DFT results

wurtzite gallium mononitride (P6$_3$mc, hexagonal), substitutional antimony on the nitrogen site ($\mathrm{Sb_{N}}$), charge +1, spin 1/2, about C1 symmetry, nucleus: Sb with 4 Ga at 2.40 to 2.48 Å, part of the defect and with the most spin / DD-PBE0 on HSE06 geometries / ¹²¹Sb NQCC -716 MHz / net spin within the atom's Voronoi cell 0.381 electrons
gas-phase dissociation WCl5(SMe2) → WCl5 + Me2S / B2GP-PLYP-D3(BJ)//ωB97X-D3(BJ) (remark: not checked against measurements) / energy required to break the bond at T = 0 K 1.13 eV
bare Cu(111), RuO4 adsorbed on a full inhibitor layer of hexanethiol (bound by HexSH → C6H13S* + ½ H2; 6.1 per nm²), 1.48 nm² cell / r2SCAN+rVV10 (remark: not checked against measurements; the adsorbed precursor has a lower state, perhaps behind a barrier) / adsorption energy for molecular (undissociated) adsorption, negative if favorable -0.80 eV
BN (F-43m), interstitial H, charge -1 / DFT-r2SCAN (remark: such values missed their lab check) / N 1s BE(defective) − BE(pristine), initial state only, 3-atom mean for the lower-valued of 2 kinds of site at 1.9 Å from the defect centre -0.98 eV / mean N 1s BE shift vs. defect-free bulk in the initial-state approximation (3 atoms 1.9 Å from the defect centre, higher-valued of 2 groups at this distance) -0.67 eV / initial-state N 1s core-level binding energy shift relative to the pristine crystal for an atom 3.2 Å from the defect center -1.94 eV
solid Ni(C8H17N4)2 (C8H17N4 has SMILES CN(C)N=CC=N[N-]C(C)(C)C), molecular crystal, space group P-1, Z = 2 in the primitive cell / rev-vdW-DF2 (remark: this method missed its lab check on differences between like compounds; this functional's sublimation energies depend on the pseudopotentials) / sublimation energy at 0 K without ZPE 137.0 kJ/mol / molar enthalpy of sublimation at T = 298 K, taken as the electronic sublimation energy minus 2RT 132.0 kJ/mol / negative of the intermolecular lattice energy 140.8 kJ/mol / ΔE$_{intra}$ (crystal conformation → relaxed gas-phase conformation) -3.8 kJ/mol
ferroelectric Pca2_1 HfO$_2$(111) film sandwiched between Mo-terminated MoN(0001) electrodes under short-circuit conditions, sharp-interface monodomain model, 6 cation planes, MoN (NiAs prototype) strained to the film's in-plane cell, cubic fluorite reference for P / TASK on r2SCAN+rVV10 geometries (remark: not checked against measurements; the electrode is strained by up to 5.9%) / E$_z$ in the film (+z along the out-of-plane polarization) -0.8 MV/cm
gas-phase reaction Ta(SiH3)F4 → TaF4 + SiH3 / r2SCAN-D4//PBE0-D3(BJ) (remark: not checked against measurements) / enthalpy of bond dissociation at 298 K 214.7 kJ/mol
amorphous In-Ga-Zn-O (In:Ga:Zn = 2:1:3), In atom (neighbours O at 2.02, 2.14, 2.15, 2.20 and 2.20 Å; nearest metal Zn at 2.85 Å; 2.49 Å from the defect) at an O vacancy (charge +1; the missing O was bonded to 1 In, 1 Ga and 2 Zn; nearest metals Ga at 1.8 Å, Zn at 2.2 Å, Zn at 2.3 Å, In at 2.5 Å and Zn at 3.5 Å) / LAK on r2SCAN geometries (remark: a learned potential made the glass; this form is never the stable one in HSE06) / l = 0 component of the spin population in the atom's PAW augmentation sphere 0.001 electrons / on-site p spin magnetisation within the PAW radius 0.001 electrons / d contribution to the atomic spin moment inside the PAW sphere 0.003 electrons
gas-phase dissociation Ti(C5Me5)(OMe)⁺ → Ti(C5Me5)⁺ + OCH3 / ωB97M-V//ωB97X-D3(BJ) (remark: not checked against measurements) / dissociation energy (T = 0 K) 4.57 eV
aqueous cleavage of the Ge-Ge bond of GeH2(GeH3)-GeH3 (a cluster model of germanium) by HO2⁻ (keeping its O-O bond), explicit solvation by 3 extra waters, 1 molar etchant, direct channel, not via an adduct / ωB97M-V/SMD//B3LYP-D4 (remark: this method missed its lab check) / ΔG$_{RC}$ relative to isolated reactants (T = 25 °C) 18.0 kJ/mol / Gibbs free energy change from the separated reactants to the bond-cleaved intermediate bearing a new group on the central atom at 25 °C 88.0 kJ/mol / relative free energy of the second transition structure (H transfer) at 25 °C, with the sum of the isolated reactants set to zero 105.6 kJ/mol / relative Gibbs energy of the post-reaction complex (25 °C, separated reactants as zero) 35.3 kJ/mol
clean (110) surface of tungsten, reaction AlMe3 → C3H8Al* + H* (by C-H scission; AlMe3 = trimethylaluminium), cell footprint 1.13 nm² / r2SCAN+rVV10 / Bader atomic charge of the W atom taking part in the reaction, at the transition state 0.12 e / Bader atomic charge of the C atom taking part in the reaction, at the transition state -0.91 e / Bader atomic charge of the H atom taking part in the reaction, at the transition state -0.27 e
amorphous In-Ga-Zn oxide (In:Ga:Zn = 4:2:3), Zn atom (bonded to 4 O; 2.28 Å from the defect) at interstitial H (charge -1; as a hydroxyl; nearest metals Zn at 2.3 Å, Ga at 2.3 Å, Zn at 2.6 Å, Zn at 2.7 Å and In at 2.7 Å) / DFT-r2SCAN (remark: not checked against measurements; a learned potential made the glass; metals trap two of the electrons, and in HSE06 such forms are almost never as stable as charge +1; without the cell's charged background, about 0.2 eV higher per unit of positive charge; with the core hole its sign may differ) / initial-state Zn 1s core-level binding energy shift relative to the Zn average in the defect-free film -0.07 eV / Zn 1s BE shift (initial state only, same atom, defective minus pristine) -0.18 eV
gas-phase reaction SiMe3(iPr) → SiMe3 + iPr / ωB97M-V//PBE0-D3(BJ) / enthalpy of bond dissociation at 298 K 361.2 kJ/mol / Gibbs free energy change of the reaction at 298 K and 1 bar 304 kJ/mol / Gibbs free energy change of the reaction at 500 K and 1 bar 264 kJ/mol / Gibbs free energy change of the reaction at 700 K and 1 bar 226 kJ/mol
reaction CoCl2* + Si* → CoCl* + SiCl* on Co/Si-terminated CoSi(100) / r2SCAN+rVV10//rev-vdW-DF2 (remark: the same calculation in rev-vdW-DF2 missed its lab check; the saddle is only one stage's, and another may be higher; the barrier may be too low, as DFT didn't follow the whole path; DFT didn't follow the whole path; the slab's lower magnetic state isn't used; the top lies below the separated reactants or products) / transition-state energy relative to the separately adsorbed reactants 0.14 eV
amorphous InGaZnO$_4$, Ga atom (neighbours O at 1.79, 1.85 and 1.90 Å; nearest metal Ga at 3.00 Å; 1.89 Å from the defect) with the most spin in its sphere at an O vacancy (charge +1; the missing O was bonded to 1 In, 1 Ga and 2 Zn; nearest metals Ga at 1.9 Å, Zn at 2.2 Å, Zn at 2.3 Å, In at 2.4 Å and Zn at 3.3 Å) / LAK on r2SCAN geometries (remark: a learned potential made the glass; it may ionize in a larger cell; this form is never the stable one in HSE06) / l = 0 component of the spin population in the atom's PAW augmentation sphere 0.088 electrons / on-site p spin magnetisation within the PAW radius 0.099 electrons / d contribution to the atomic spin moment inside the PAW sphere 0.007 electrons
gas-phase dissociation InMe2(NH2)⁻ → InMe2⁻ + NH2 / ωB97M-V//ωB97X-D3(BJ) (remark: not checked against measurements) / dissociation energy (T = 0 K) 2.24 eV